Calculated properties

Ag4Pd5Mg (P4/mmm), (110) surface plane, 4.5 Å thick / HISS (remark: doubtful: it includes the strain energy of another functional's geometry) / surface energy 1.09 J/m2
strontium titanium oxide (R-3), (11-20) surface plane, 10.7 Å thick / rigid-ion Morse (force field) / surface energy 0.97 J/m2
AlIrNbLi (F-43m), (110) surface plane, 8.6 Å thick / r2SCAN meta-GGA / surface energy 2.32 J/m2
ZnBeMgTe3 (P3m1), (11-20) surface plane, 8.5 Å thick / HISS+SOC (remark: doubtful: it includes the strain energy of another functional's geometry) / surface energy 0.29 J/m2
Pd3PtMg2 (Cmmm), (010) surface plane, 12.1 Å thick / HSEsol (remark: doubtful: it includes the strain energy of another functional's geometry) / surface energy 1.48 J/m2
CoRh4 (C2/m), (001) surface plane, 16.8 Å thick / DFT (PBEsol) / surface energy 2.72 J/m2
CuRh4Sc3 (R-3m), (10-10) surface plane, 3.8 Å thick / HSE06 hybrid DFT (remark: doubtful: it includes the strain energy of another functional's geometry) / surface energy 1.96 J/m2
Sr2Zn2GeSn (P-6m2), (11-20) surface, 6.7 Å film / r2SCAN meta-GGA / surface energy 0.95 J/m2
Rh5Fe4Mg (P4/mmm), (110) surface plane, 4.2 Å thick / HSE06 hybrid DFT (remark: doubtful: it includes the strain energy of another functional's geometry) / surface energy 2.05 J/m2
NbTa2Si2 (P4/mbm), (100) surface plane, 6.7 Å thick / r2SCAN meta-GGA / surface energy 2.65 J/m2
CuLaO3 (Pbcm), (100) surface plane, 8.0 Å thick / r2SCAN meta-GGA / surface energy 0.87 J/m2
Nb3Al2C (P4132), (001) surface, 3.5 Å film / r2SCAN meta-GGA / surface energy 2.72 J/m2
Bi2MgSr2 (Cmc21), (100) surface plane, 9.7 Å thick / r2SCAN+SOC (remark: doubtful: it includes the strain energy of another functional's geometry) / surface energy 0.72 J/m2
VMnFeAl (F-43m), (110) surface, 8.0 Å film / vdW-DF2 (remark: doubtful: it includes the strain energy of another functional's geometry) / surface energy 1.92 J/m2
GaAlAsSb (R3m), (11-20) surface, 10.4 Å film / DFT (PBEsol) / surface energy 0.59 J/m2
theta-Al2Cu (I4/mcm), (101) surface, 3.8 Å film / DFT-LDA (remark: doubtful: it includes the strain energy of another functional's geometry) / surface energy 1.40 J/m2
In4PtSc5 (P4/mmm), (110) surface plane, 9.2 Å thick / HSE12s (remark: doubtful: it includes the strain energy of another functional's geometry) / surface energy 1.01 J/m2
ZrYGe (I4/mmm), (001) surface plane, 7.9 Å thick / MACE-MPA-0 (machine-learned potential) / surface energy 0.89 J/m2
Cu3Au-type Pt3Mg, (111) surface plane, 6.8 Å thick / r2SCAN+SOC / surface energy 1.67 J/m2
cobalt monoaluminide (P3m1), (11-20) surface plane, 5.3 Å thick / HSE06 hybrid DFT (remark: doubtful: it includes the strain energy of another functional's geometry) / surface energy 1.55 J/m2
MoCo2 (Cmcm), (001) surface, 6.1 Å film / WC (remark: doubtful: it includes the strain energy of another functional's geometry) / surface energy 3.11 J/m2
SrMgGe (Pnma), (100) surface, 15.5 Å film / HISS (remark: doubtful: it includes the strain energy of another functional's geometry) / surface energy 1.17 J/m2
NbCuAl (I4mm), (100) surface, 7.2 Å film / MACE-MPA-0 (machine-learned potential) / surface energy 1.90 J/m2
ordered Ta0.5Nb0.5N (P-62m), (10-10) surface plane, 14.6 Å thick / HSE06 hybrid DFT (remark: doubtful: it includes the strain energy of another functional's geometry) / surface energy 3.50 J/m2